Simulation summary

Formula; Case; Method; Remark; Result
crystalline InGaZnO4 (R3m) at a substitutional Hf doping level of 1.4×10²¹/cm³ (Ga-site fraction 11.1%); layered Ga/Zn ordering, periodically repeated neutral impurities, r2SCAN lattice of the pure host crystal, spin-orbit coupling not included; TASK on r2SCAN geometries; not checked against measurements; Fermi level position above the CBM (pristine host, same electron density, compensating jellium) 1.262 eV
Nb-doped SnO2 (P42/mnm, 2.08% of Sn sites substituted, 5.7×10²⁰ cm⁻³); periodic dopants in charge state q = 0, undoped lattice parameters from r2SCAN, w/o SOC; r2SCAN meta-GGA; "not checked against measurements; dopant states pin the Fermi level, so the carrier count is an estimate"; "EF relative to the CB edge (undoped host, rigid bands, equal number of added electrons) 0.838 eV; electronic density of states at EF from the undoped band structure, rigidly filled with the same number of conduction electrons 1.1e+21 per eV per cm³"
S-doped InP (F-43m, 3.1×10²⁰ cm⁻³, 1.56% of P sites substituted); periodically repeated neutral impurity, at the pure host's r2SCAN+rVV10 lattice constants, SOC not included; r2SCAN meta-GGA; not checked against measurements; "EF relative to the CB edge (undoped host, rigid bands, equal number of added electrons) 0.819 eV; electronic density of states at EF from the undoped band structure, rigidly filled with the same number of conduction electrons 2.4e+21 per eV per cm³"
4H-SiC (space group P6₃mc) in which P replaces 2.08% of the C atoms (1.0×10²¹ cm⁻³); ordered array of neutral impurities on hexagonal (h) sites, 4 nearest-neighbor Si, pure host's r2SCAN lattice, local symmetry 3m, spin-orbit coupling neglected; TASK on r2SCAN geometries; "not checked against measurements; another form is close in energy, and other methods may prefer it"; Fermi level position above the CBM (pristine host, same electron density, compensating jellium) 0.382 eV
InGaZnO4 (R3m) with Sc on 25% of the Zn sites (3.1×10²¹ cm⁻³); crystal with Ga and Zn in separate layers, periodic array of neutral dopants, at the undoped r2SCAN lattice, no spin-orbit coupling; TASK on r2SCAN geometries; not checked against measurements; electron Fermi energy referenced to the conduction band edge 1.862 eV
Te-doped GaAs (F-43m, 8.1×10²⁰ cm⁻³, 3.7% of As sites substituted); periodic dopants in charge state q = 0, undoped lattice parameters from r2SCAN, w/o SOC; TASK on r2SCAN geometries; not checked against measurements; "EF relative to the CB edge (undoped host, rigid bands, equal number of added electrons) 0.693 eV; electronic density of states at EF from the undoped band structure, rigidly filled with the same number of conduction electrons 3.7e+21 per eV per cm³"
germanium (space group Fd-3m) with a substitutional bismuth concentration of 1.4×10²¹ atoms/cm³ (3.12 at.%); neutral dopants in a periodic supercell, undoped r2SCAN lattice parameters, without SOC, CBM taken at L; LAK on r2SCAN geometries; not checked against measurements; "EF relative to the CB edge (undoped host, rigid bands, equal number of added electrons) 0.487 eV; electronic density of states at EF from the undoped band structure, rigidly filled with the same number of conduction electrons 7.5e+21 per eV per cm³"
silicon (space group Fd-3m) with a substitutional arsenic concentration of 1.5×10²¹ atoms/cm³ (3.12 at.%); periodic dopants in charge state q = 0, undoped lattice parameters from r2SCAN, w/o SOC; HSE06 on r2SCAN geometries; not checked against measurements; Fermi level position above the CBM (pristine host, same electron density, compensating jellium) 0.363 eV
InGaZnO4 (R3m) with Hf on 25% of the Ga sites (3.1×10²¹ cm⁻³); crystal with Ga and Zn in separate layers, periodic array of neutral dopants, at the undoped r2SCAN lattice, no spin-orbit coupling; HSE06 on r2SCAN geometries; not checked against measurements; "EF relative to the CB edge (undoped host, rigid bands, equal number of added electrons) 2.006 eV; electronic density of states at EF from the undoped band structure, rigidly filled with the same number of conduction electrons 3.2e+21 per eV per cm³"
crystalline InGaZnO4 (R3m) at a substitutional La doping level of 3.1×10²¹/cm³ (Zn-site fraction 25%); layered Ga/Zn ordering, periodically repeated neutral impurities, r2SCAN lattice of the pure host crystal, spin-orbit coupling not included; TASK on r2SCAN geometries; not checked against measurements; electron Fermi energy referenced to the conduction band edge 1.804 eV
Bi-doped Si3Ge (P-4m2, 2.08% of Ge sites substituted, 2.5×10²⁰ cm⁻³); ordered alloy phase, periodic dopants in the neutral charge state, undoped r2SCAN lattice vectors, spin-orbit effects omitted; TASK on r2SCAN geometries; not checked against measurements; "EF relative to the CB edge (undoped host, rigid bands, equal number of added electrons) 0.297 eV; electronic density of states at EF from the undoped band structure, rigidly filled with the same number of conduction electrons 2.2e+21 per eV per cm³"
Si3Ge (P-4m2) with Sb on 0.694% of the Si sites (2.5×10²⁰ cm⁻³); ordered alloy, periodic array of neutral dopants, site beside 2 Si and 2 Ge, at the undoped r2SCAN lattice, site symmetry mm2, no spin-orbit coupling; TASK on r2SCAN geometries; "not checked against measurements; another form is close in energy, and other methods may prefer it; the sampled k-points may miss some valleys"; Fermi level position above the CBM (pristine host, same electron density, compensating jellium) 0.299 eV
4H-SiC (space group P6₃mc) in which As replaces 2.78% of the C atoms (1.3×10²¹ cm⁻³); ordered array of neutral impurities on hexagonal (h) sites, 4 nearest-neighbor Si, pure host's r2SCAN lattice, local symmetry 3m, spin-orbit coupling neglected; r2SCAN meta-GGA; "not checked against measurements; another form is close in energy, and other methods may prefer it"; Fermi level position above the CBM (pristine host, same electron density, compensating jellium) 0.379 eV
Se-doped InAs (F-43m, 2.8×10²⁰ cm⁻³, 1.56% of As sites substituted); periodically repeated neutral impurity, at the pure host's r2SCAN+rVV10 lattice constants, SOC not included; TASK on r2SCAN geometries; "not checked against measurements; the sampled k-points may miss some valleys"; Fermi level position above the CBM (pristine host, same electron density, compensating jellium) 1.133 eV
rhombohedral (R3m) InGaZnO4 in which 6.25% of the Ga is replaced by Zr ([Zr] = 7.7×10²⁰ cm⁻³); layered Ga/Zn ordering, periodically repeated neutral impurities, r2SCAN lattice of the pure host crystal, spin-orbit coupling not included; r2SCAN meta-GGA; not checked against measurements; electron Fermi energy referenced to the conduction band edge 0.970 eV
Te-doped InP (F-43m, 6.1×10²⁰ cm⁻³, 3.12% of P sites substituted); periodically repeated neutral impurity, at the pure host's r2SCAN+rVV10 lattice constants, SOC not included; HSE06 on r2SCAN geometries; "not checked against measurements; the sampled k-points may miss some valleys"; Fermi level position above the CBM (pristine host, same electron density, compensating jellium) 0.990 eV